DFT results

Compound & Case & Method & Remark & O 1s BE shift (initial state only) vs. mean O BE of the defect-free film [eV] & O 1s BE shift (initial state only, same atom, defective minus pristine) [eV] \\
\hline
InGaZnO4 in a low-density amorphous state at 5.53 g/cm³ & O atom (bonded to 3 In and 1 Zn; 3.03 Å from the defect) at an O vacancy (charge +2; the missing O was bonded to 3 In and 1 Ga; nearest metals Ga at 2.1 Å, In at 2.4 Å, In at 2.4 Å, In at 2.6 Å and In at 3.1 Å) & r²SCAN & not checked against measurements; a learned potential made the glass; without the cell's charged background, about 0.2 eV higher per unit of positive charge; with the core hole its sign may differ & 0.60 & 0.19 \\
amorphous Ga-Zn-O with Ga:Zn = 1:1 & O atom (bonded to 2 Ga and 1 Zn; 3.43 Å from the defect) at an O vacancy holding two H (charge +2; as one H on metal and a hydroxyl; the missing O was bonded to 2 Ga and 2 Zn; nearest metals Ga at 1.8 Å, Zn at 2.6 Å, Zn at 2.9 Å, Ga at 3.0 Å and Zn at 3.1 Å) & r²SCAN & not checked against measurements; a learned potential made the glass; without the cell's charged background, about 0.2 eV higher per unit of positive charge; with the core hole its sign may differ & 0.77 & 0.37 \\
a-In–Ga–Zn–O with cation ratio In:Ga:Zn = 2:1:2 & O atom (bonded to 1 In and 3 Zn; 3.81 Å from the defect) at an O vacancy holding one H (charge -1; as H on metal; the missing O was bonded to 2 In and 2 Zn; nearest metals In at 2.2 Å, In at 2.2 Å, Zn at 2.5 Å, Zn at 2.9 Å and Zn at 3.0 Å) & r²SCAN & not checked against measurements; a learned potential made the glass; it may ionize in a larger cell; metals trap two of the electrons, and in HSE06 such forms are almost never as stable as charge +1; includes a lasting rearrangement of the glass; without the cell's charged background, about 0.2 eV higher per unit of positive charge; with the core hole its sign may differ & 0.01 & 0.19 \\
amorphous In-Ga-O with In:Ga = 1:2 & O atom (bonded to 3 Ga; 3.86 Å from the defect) (the lower in shift of 2 such) at interstitial H (charge -1; as H on metal; nearest metals Ga at 1.5 Å, In at 3.0 Å, In at 3.0 Å, Ga at 3.1 Å and Ga at 3.2 Å) & r²SCAN & not checked against measurements; a learned potential made the glass; usually not the lowest form at this charge; without the cell's charged background, about 0.2 eV higher per unit of positive charge; with the core hole its sign may differ & 0.00 & -0.04 \\